Calculated properties

Crystal & Theory & Remark & Result \\
\hline
Pd2Ga on β-Ga2O3(100) & r2SCAN with HSE06 band edges & this method failed its lab check & barrier height ΦBn 0.70 eV; barrier height ΦBp 3.48 eV \\
Sn(100) on CaMoO4(112) (scheelite structure) & r2SCAN+rVV10 with HSE06 band edges & - & barrier height ΦBn 0.77 eV \\
CuPd(110) deposited on SiO2(001) (α-cristobalite structure) & r2SCAN+rVV10 with HSE06 band edges & - & barrier height ΦBn 3.64 eV \\
TiRu on 6H-SiC(000-1) & r2SCAN with HSE06 band edges & this method failed its lab check & barrier height ΦBn 1.24 eV; barrier height ΦBp 1.67 eV \\